DFT results

When a complex of a substitutional Hf impurity at the Zr site and a substitutional N impurity at the O site in monoclinic ZrO2 (P2_1/c) (defect charge -1, O site with CN = 4, host d(O–Zr) = 2.15–2.27 Å) is calculated with r2SCAN, the net Bader charge of one zirconium atom located 3.0 Å from the centre of the defect is 2.60 e, the average net Bader charge of 2 oxygen atoms at a distance of 3.2 Å from the defect centre is -1.31 e, the average net Bader charge of 2 oxygen atoms at a distance of 3.5 Å from the defect centre is -1.35 e, the net Bader charge of one oxygen atom located 4.2 Å from the centre of the defect is -1.30 e, the net Bader charge of one oxygen atom located 4.3 Å from the centre of the defect is -1.31 e and the net Bader charge of one oxygen atom located 4.7 Å from the centre of the defect is -1.30 e.